DFT results

| formula | symmetry | method | electronic DOS at the Fermi energy [per eV per atom] |
|---|---|---|---|
| Ba2Ag3InGa4 | P-4m2 | r2SCAN | 0.50 |
| orthorhombic CaMgPb | #62 | r2SCAN | 0.040 |